HfSi6 [Cmcm]
functional: r2SCAN
formation energy: -0.08 eV/atom

Mg$_3$Sb$_2$As$_4$ [C2/c]
functional: r2SCAN+rVV10
formation energy: -0.32 eV/atom

Ag2SiO3 [P212121]
functional: r2SCAN
formation energy: -1.58 eV/atom

TlVO$_3$ (thallium metavanadate) [Pm$\bar{3}$m]
functional: r2SCAN
formation energy: -1.80 eV/atom

Ba$_3$NiTe$_4$ [Pmmm]
functional: r2SCAN
formation energy: -1.48 eV/atom

Ti$_2$VN$_3$ [Immm]
functional: r2SCAN
formation energy: -1.73 eV/atom

Mg$_2$IrO$_4$ [Imma]
functional: r2SCAN
formation energy: -2.03 eV/atom

Sr4CuO5 [P42/mmc]
functional: r2SCAN
formation energy: -2.56 eV/atom

CrTc$_2$O$_2$F$_7$ [C2/c]
functional: r2SCAN+U
formation energy: -2.47 eV/atom

Cr$_2$NbO$_6$ [P2$_1$/c]
functional: r2SCAN+U
formation energy: -2.52 eV/atom

CuMgFeO3 [P2/m]
functional: r2SCAN+U
formation energy: -1.85 eV/atom

Be$_4$Ga$_2$Ge$_3$SiN$_{10}$ [P2$_1$]
functional: r2SCANh
formation energy: -0.86 eV/atom

Ga$_2$WN$_4$ [Cc]
functional: r2SCAN
formation energy: -0.39 eV/atom

Bi$_2$VTe$_5$ [P$\bar{1}$]
functional: r2SCAN+rVV10
formation energy: -0.32 eV/atom

Sr2ZnTl2Sn [P3m1]
functional: r2SCAN
formation energy: -0.48 eV/atom

Mg$_5$SiP$_2$ [R$\bar{3}$m]
functional: r2SCAN
formation energy: -0.54 eV/atom

CdNi$_2$O$_4$ [I4$_1$/amd]
functional: r2SCAN+U
formation energy: -1.06 eV/atom

NiP$_2$Se$_7$ [C2/m]
functional: r2SCAN+rVV10
formation energy: -0.13 eV/atom

Al$_2$CO (aluminum monoxycarbide) [Pbca], no spin
functional: r2SCAN+rVV10
formation energy: -1.54 eV/atom

Ni$_3$ScF$_{15}$ [P6$_3$/mcm]
functional: r2SCAN
formation energy: -2.06 eV/atom

Na$_2$TeI$_6$ [P$\bar{3}$1c]
functional: r2SCAN+rVV10
formation energy: -0.73 eV/atom

TiNb$_2$Al [R$\bar{3}$m]
functional: r2SCAN
formation energy: -0.20 eV/atom

TlNbF$_6$ [Fm$\bar{3}$m]
functional: r2SCAN
formation energy: -3.07 eV/atom

ScIrSi [Pnma]
functional: r2SCAN
formation energy: -1.23 eV/atom

ZrNiPt [Pnma]
functional: r2SCAN
formation energy: -0.75 eV/atom

SrNiAg [I4/mmm]
functional: r2SCAN
formation energy: 0.06 eV/atom

Cu$_3$CdAs$_4$ [I$\bar{4}$2m]
functional: r2SCAN+rVV10
formation energy: 0.24 eV/atom

Y$_8$Si [P$\bar{3}$m1]
functional: r2SCAN
formation energy: -0.09 eV/atom

AgAu$_2$BiO [P$\bar{1}$]
functional: r2SCAN+rVV10
formation energy: -0.42 eV/atom

Sc$_2$SnTe$_5$ [Cm], no spin
functional: r2SCAN+rVV10
formation energy: -0.96 eV/atom

LaHfSbO$_5$ [P4/mmm]
functional: r2SCAN+rVV10
formation energy: -3.04 eV/atom

Cu$_4$WO$_5$ [C2/m]
functional: r2SCAN
formation energy: -1.13 eV/atom